magnesium carbodiimide (space group P63/mmc, No. 194) was studied in TASK, where its computed electronic band gap equals 5.2 eV.